Computed values

## DyNi2B2 (I4/mmm, No. 139)
a learned potential results
ΔE (lowest other structure found in a search minus this crystal, both relaxed by MLIP only): -86 meV atom⁻¹